Computed values

Task: estimate the rev-vdW-DF2 result for Mn diffusion along the coincidence interface of Cu(111) with two sheets of graphene (12:13 surface unit cell match, twist angle 16.1°, graphene strain -1.5% and -1.5%) (remark: the same calculation in r2SCAN missed its lab check; an idealized interface).
Answer: energy of substitutional Mn above the most favourable Mn configuration there 0.00 eV, energy of substitutional Mn paired with an Cu-site vacancy, relative to the lowest-energy Mn state there 0.80 eV and ΔE<sub>int</sub> for Mn (interstitial or interstitialcy, relative to the most stable Mn state there) 0.93 eV